Simulation summary

Formula & Case & Method & Remark & Polarization induced by 1 MV/cm (normal to the film, in the softer sense) [μC/cm²] & Energy density stored at 1 MV/cm (normal to the film, in the softer sense) [J/cm³] \\
\hline
perovskite compound BaTiO₃ & monodomain epitaxial (111) film, misfit strain -2%, R3m symmetry, a ≤ b ≤ c in pseudocubic notation, at 0 K and constant strain & LDA & the same calculation in r2SCAN+rVV10 missed its lab check; seems to include a switch that may be irreversible; the cell is polar, so this may be a frozen ferroelectric's response; r2SCAN+rVV10 missed a lab check of how strain shifts anatase's soft mode & 48.50 & 3.60 \\
perovskite cell of 4 SrTiO₃ units with 1 of its titanium atoms replaced by zirconium & (111) film at +2% biaxial strain, space group P1, pseudocubic axes a ≤ b ≤ c, single domain at 0 K and fixed strain & r2SCAN+rVV10 with PBEsol's Born charges and ε∞ & this method missed its lab check; for one orientation of the dopants; the cell is polar, so this may be a frozen ferroelectric's response; r2SCAN+rVV10 missed a lab check of how strain shifts anatase's soft mode; omits the quantum motion that keeps real SrTiO3 non-polar & 6.30 & 3.21 \\
rutile TiO2 with 1 Mg for Ti and 1 O vacancy in 8 formula units & lowest arrangement found, (110) film at -2% biaxial strain, space group Cm, the ideal rutile cell's axes a ≤ b, single domain at 0 K and fixed strain & r2SCAN+rVV10 with PBEsol's Born charges and ε∞ & this method missed its lab check; for one orientation of the dopants; the cell is polar, so this may be a frozen ferroelectric's response; r2SCAN+rVV10 missed a lab check of how strain shifts anatase's soft mode; undoped rutile TiO2 comes out much too soft & 6.09 & 3.11 \\
rutile TiO₂ supercell (8 formula units) with 1 Al and 1 Ta substituting for Ti atoms & most stable configuration found, (001)-oriented film, -2% in-plane biaxial strain, Cm symmetry, axes of the ideal rutile cell, a ≤ b, monodomain, fixed strain, 0 K & PBEsol & the same calculation in r2SCAN+rVV10 missed its lab check; the cell is polar, so this may be a frozen ferroelectric's response; r2SCAN+rVV10 missed a lab check of how strain shifts anatase's soft mode; undoped rutile TiO2 comes out much too soft & 8.93 & 4.45 \\
rutile TiO2 with 2 Al for Ti and 1 O vacancy in 16 formula units & lowest arrangement found, (110) film clamped to the lattice of SnO2, space group P1, the ideal rutile cell's axes a ≤ b, single domain at 0 K and fixed strain & LDA & the same calculation in r2SCAN+rVV10 missed its lab check; the rutile cell can't hold a distortion that may lower it; for one orientation of the dopants; the cell is polar, so this may be a frozen ferroelectric's response; r2SCAN+rVV10 missed a lab check of how strain shifts anatase's soft mode; undoped rutile TiO2 comes out much too soft & 3.13 & 1.58 \\
perovskite compound SrTiO₃ & (111) film at +2% biaxial strain, space group Cc, pseudocubic axes a ≤ b ≤ c, single domain at 0 K and fixed strain & r2SCAN+rVV10 with PBEsol's Born charges and ε∞ & this method missed its lab check; functionals give different space groups; seems to include a switch that may be irreversible; the cell is polar, so this may be a frozen ferroelectric's response; r2SCAN+rVV10 missed a lab check of how strain shifts anatase's soft mode; omits the quantum motion that keeps real SrTiO3 non-polar & 23.06 & 4.25 \\
MgO in the rock-salt structure with Be occupying 2 of the 16 Mg sites in the cell & one quasi-random cell, (001) film at 0% biaxial strain, space group Cm, pseudocubic axes a ≤ b, single domain at 0 K and fixed strain & r2SCAN+rVV10 with PBEsol's Born charges and ε∞ & not checked against measurements; r2SCAN+rVV10 missed a lab check of how strain shifts anatase's soft mode; r2SCAN+rVV10 misses the rise in permittivity seen in real (Be,Mg)O films & 0.75 & 0.38 \\
MgO in the rock-salt structure with Be occupying 4 of the 16 Mg sites in the cell & one quasi-random cell, (111) film clamped to the lattice of VN, space group P1, pseudocubic axes a ≤ b ≤ c, single domain at 0 K and fixed strain & LDA & not checked against measurements; for one orientation of the dopants; r2SCAN+rVV10 missed a lab check of how strain shifts anatase's soft mode; r2SCAN+rVV10 misses the rise in permittivity seen in real (Be,Mg)O films & 0.83 & 0.42 \\
rutile TiO₂ supercell (8 formula units) containing 1 interstitial H plus 1 Al substituting for Ti & lowest-energy config. found, (110) film strained to match RuO₂, s.g. P1, ideal rutile axes a ≤ b, monodomain, 0 K, const. strain & PBEsol & the same calculation in r2SCAN+rVV10 missed its lab check; seems to include a switch that may be irreversible; the cell is polar, so this may be a frozen ferroelectric's response; r2SCAN+rVV10 missed a lab check of how strain shifts anatase's soft mode; undoped rutile TiO2 comes out much too soft & 17.54 & 7.75 \\
perovskite cell of 4 SrTiO₃ units with 1 of its titanium atoms replaced by hafnium & (111) film at +2% biaxial strain, space group P1, pseudocubic axes a ≤ b ≤ c, single domain at 0 K and fixed strain & r2SCAN+rVV10 with PBEsol's Born charges and ε∞ & this method missed its lab check; for one orientation of the dopants; the cell is polar, so this may be a frozen ferroelectric's response; r2SCAN+rVV10 missed a lab check of how strain shifts anatase's soft mode; omits the quantum motion that keeps real SrTiO3 non-polar & 5.91 & 3.07 \\
perovskite cell of 8 SrTiO₃ units with 4 of its strontium atoms replaced by calcium & one quasi-random cell, (001) film at -1% biaxial strain, space group Pm, pseudocubic axes a ≤ b, single domain at 0 K and fixed strain & LDA & the same calculation in r2SCAN+rVV10 missed its lab check; the perovskite cell's tilts and polarity may come from its cation order; for one orientation of the dopants; seems to include a switch that may be irreversible; the cell is polar, so this may be a frozen ferroelectric's response; r2SCAN+rVV10 missed a lab check of how strain shifts anatase's soft mode; omits the quantum motion that keeps real SrTiO3 non-polar & 49.25 & 2.51 \\
perovskite cell of 4 SrTiO₃ units with 1 of its titanium atoms replaced by zirconium & (111) film clamped to the lattice of SrRuO3, space group P1, pseudocubic axes a ≤ b ≤ c, single domain at 0 K and fixed strain & LDA & the same calculation in r2SCAN+rVV10 missed its lab check; for one orientation of the dopants; the cell is polar, so this may be a frozen ferroelectric's response; r2SCAN+rVV10 missed a lab check of how strain shifts anatase's soft mode; omits the quantum motion that keeps real SrTiO3 non-polar & 12.58 & 4.62 \\
perovskite SrTiO₃:La,Al (1 La_Sr + 1 Al_Ti per 4 f.u.) & most stable arrangement found, (110)-oriented film, 0% in-plane biaxial strain, P1 symmetry, pseudocubic a ≤ b, monodomain, clamped-cell response at 0 K & r2SCAN+rVV10 with PBEsol's Born charges and ε∞ & this method missed its lab check; for one orientation of the dopants; the cell is polar, so this may be a frozen ferroelectric's response; its symmetry isn't settled; r2SCAN+rVV10 missed a lab check of how strain shifts anatase's soft mode; omits the quantum motion that keeps real SrTiO3 non-polar & 11.44 & 3.97 \\